DFT results

phonons alone in r2SCAN, at 300 K gives Mg2HfIr2Ag [P4/mmm] a r2SCAN electron mean free path at 300 K of 21.4 nm.
phonons alone in r2SCAN, at 300 K predicts that Cu2InSeS2 [Cc] has a r2SCAN electron mean free path at 300 K of 7.9 nm.
phonons alone in r2SCAN, at 300 K predicts that K [P6_3/mmc] has a r2SCAN electron mean free path at 300 K of 67.1 nm.
phonons alone in r2SCAN, at 300 K gives Li2BC5 [Cmcm] a r2SCAN electron mean free path at 300 K of 30.2 nm.
phonons alone in r2SCAN, at 300 K predicts that PtZn4 [I4/m] has a r2SCAN electron mean free path at 300 K of 12.3 nm.
phonons alone in r2SCAN, at 300 K predicts that Sc2B2N [R-3m] has a r2SCAN electron mean free path at 300 K of 11.2 nm.
phonons alone in r2SCAN, at 300 K gives Pd2Ga [Pnma] a r2SCAN electron mean free path at 300 K of 8.3 nm.
phonons alone in r2SCAN, at 300 K gives Nb2Ge [Fddd] a r2SCAN electron mean free path at 300 K of 2.2 nm.